Simulation summary

r2SCAN+rVV10 predicts that Na₂Zn₃(SeO₃)₄·2H₂O (C2/c, No. 15) has an average QTAIM atomic volume of Na of 8.5 Å³, an average QTAIM atomic volume of Zn of 9.7 Å³, an average QTAIM atomic volume of H of 1.9 Å³, an average QTAIM atomic volume of Se of 16.6 Å³ and an average QTAIM atomic volume of O of 15.5 Å³.

r2SCAN+rVV10 predicts that C₂₄H₁₄ (P2₁/c, No. 14) has an average QTAIM atomic volume of C of 10.6 Å³ and an average QTAIM atomic volume of H of 6.4 Å³.

r2SCAN+rVV10 predicts that UAgKTe₃ (Cmcm, No. 63) has an average QTAIM atomic volume of K of 22.1 Å³, an average QTAIM atomic volume of Ag of 22.4 Å³, an average QTAIM atomic volume of U of 22.6 Å³ and an average QTAIM atomic volume of Te of 42.7 Å³.

r²SCAN predicts that K₂SbB₃O₈ (P2₁/c, No. 14) has an average QTAIM atomic volume of K of 19.4 Å³, an average QTAIM atomic volume of Sb of 8.8 Å³, an average QTAIM atomic volume of B of 1.5 Å³ and an average QTAIM atomic volume of O of 15.3 Å³.

r2SCAN+rVV10 gives Cs2Li2PaS4 (C2/m) an average QTAIM atomic volume of Cs of 36.4 Å³, an average QTAIM atomic volume of Li of 3.5 Å³, an average QTAIM atomic volume of Pa of 20.4 Å³ and an average QTAIM atomic volume of S of 34.1 Å³.

r2SCAN+rVV10 predicts that PuFeCsS₃ (P2₁/m, No. 11) has an average QTAIM atomic volume of Cs of 36.8 Å³, an average QTAIM atomic volume of Fe of 12.7 Å³, an average QTAIM atomic volume of Pu of 20.0 Å³ and an average QTAIM atomic volume of S of 31.2 Å³.

r²SCAN gives La5Cu2Ag5 (C2/m) an average QTAIM atomic volume of La of 25.0 Å³, an average QTAIM atomic volume of Cu of 20.1 Å³ and an average QTAIM atomic volume of Ag of 29.0 Å³.

r²SCAN gives Ta₃GeB₂ (P6₃/mmc, No. 194) an average QTAIM atomic volume of Ta of 13.1 Å³, an average QTAIM atomic volume of Ge of 19.4 Å³ and an average QTAIM atomic volume of B of 12.0 Å³.

r²SCAN predicts that V2WMn3 (P4/mmm) has an average QTAIM atomic volume of V of 11.3 Å³, an average QTAIM atomic volume of W of 16.9 Å³ and an average QTAIM atomic volume of Mn of 13.5 Å³.

r²SCAN predicts that Al₄Ga₃AuCa₂ (P4̄m2, No. 115) has an average QTAIM atomic volume of Ca of 14.6 Å³, an average QTAIM atomic volume of Au of 31.4 Å³, an average QTAIM atomic volume of Ga of 29.7 Å³ and an average QTAIM atomic volume of Al of 12.2 Å³.

r2SCAN+U predicts that FeAg₃O₄ (I4̄2m, No. 121) has an average QTAIM atomic volume of Ag of 18.7 Å³, an average QTAIM atomic volume of Fe of 9.1 Å³ and an average QTAIM atomic volume of O of 13.1 Å³.

r2SCAN+rVV10 gives NbCsSe₃ (Cmc2₁, No. 36) an average QTAIM atomic volume of Cs of 35.9 Å³, an average QTAIM atomic volume of Nb of 13.5 Å³ and an average QTAIM atomic volume of Se of 33.9 Å³.

r²SCAN predicts that La3Al4Ge4 (C2/m) has an average QTAIM atomic volume of La of 23.6 Å³, an average QTAIM atomic volume of Al of 14.9 Å³ and an average QTAIM atomic volume of Ge of 29.6 Å³.

r²SCAN gives Am₂O₆S (C2/c, No. 15) an average QTAIM atomic volume of Am of 17.6 Å³, an average QTAIM atomic volume of S of 3.3 Å³ and an average QTAIM atomic volume of O of 12.9 Å³.

r2SCAN+U+rVV10 predicts that Pu2VCl8 (C2/m) has an average QTAIM atomic volume of Pu of 19.4 Å³, an average QTAIM atomic volume of V of 11.7 Å³ and an average QTAIM atomic volume of Cl of 28.0 Å³.

r²SCAN predicts that AuIr(SO4)2 (C2/m) has an average QTAIM atomic volume of Au of 28.0 Å³, an average QTAIM atomic volume of Ir of 13.3 Å³, an average QTAIM atomic volume of S of 3.6 Å³ and an average QTAIM atomic volume of O of 14.0 Å³.

r²SCAN predicts that NiAgSbS₃ (P2₁2₁2₁, No. 19) has an average QTAIM atomic volume of Ag of 20.6 Å³, an average QTAIM atomic volume of Ni of 13.4 Å³, an average QTAIM atomic volume of Sb of 24.7 Å³ and an average QTAIM atomic volume of S of 23.0 Å³.

r²SCAN predicts that Al₅PdTi₄ (P4/mmm, No. 123) has an average QTAIM atomic volume of Ti of 13.0 Å³, an average QTAIM atomic volume of Pd of 21.3 Å³ and an average QTAIM atomic volume of Al of 16.8 Å³.

r2SCAN+rVV10 predicts that Cs3Nb2OCl10 (I4/mmm) has an average QTAIM atomic volume of Cs of 36.2 Å³, an average QTAIM atomic volume of Nb of 11.0 Å³, an average QTAIM atomic volume of O of 15.0 Å³ and an average QTAIM atomic volume of Cl of 31.8 Å³.

r²SCAN gives NbZr₃N₄ (R3̄m, No. 166) an average QTAIM atomic volume of Zr of 11.3 Å³, an average QTAIM atomic volume of Nb of 11.7 Å³ and an average QTAIM atomic volume of N of 12.0 Å³.

r²SCAN predicts that ZrNi5B2 (Immm) has an average QTAIM atomic volume of Zr of 12.6 Å³, an average QTAIM atomic volume of Ni of 10.8 Å³ and an average QTAIM atomic volume of B of 8.3 Å³.

r2SCAN+rVV10 gives C₁₀H₅ClF₂N₂OS (P1̄, No. 2) an average QTAIM atomic volume of F of 15.4 Å³.

r²SCAN gives AlTi₂Zr (P4/mmm, No. 123) an average QTAIM atomic volume of Zr of 19.2 Å³, an average QTAIM atomic volume of Ti of 15.2 Å³ and an average QTAIM atomic volume of Al of 23.4 Å³.

r2SCAN+U predicts that FeMoSbO6 (P42nm) has an average QTAIM atomic volume of Fe of 9.2 Å³, an average QTAIM atomic volume of Mo of 9.5 Å³, an average QTAIM atomic volume of Sb of 9.1 Å³ and an average QTAIM atomic volume of O of 12.3 Å³.